DFT results

Crystal	System	Functional	Remark	O 1s BE shift (initial state only) vs. mean O BE of the defect-free film [eV]	Defect-induced initial-state shift in the O 1s binding energy of the same atom [eV]
amorphous InGaZnO4 (cooled at 270 K/ps)	O atom (bonded to 1 Ga and 3 Zn; 3.59 Å from the defect) at an O vacancy holding two H (charge +2; as one H on metal and a hydroxyl; the missing O was bonded to 2 In, 1 Ga and 1 Zn; nearest metals Ga at 1.7 Å, Zn at 2.2 Å, In at 2.3 Å, In at 2.3 Å and In at 3.7 Å)	DFT (r2SCAN)	not checked against measurements; a learned potential made the glass; without the cell's charged background, about 0.2 eV higher per unit of positive charge; with the core hole its sign may differ	0.32	0.21